Calculated properties

PBEsol predicts that TaW3Mo2 [Cm] has a volume of 15.9 Å³ per atom.

PBE predicts that Ag₃Cu₃Sn₂ [#6] has an energy of formation of 0.05 eV per atom.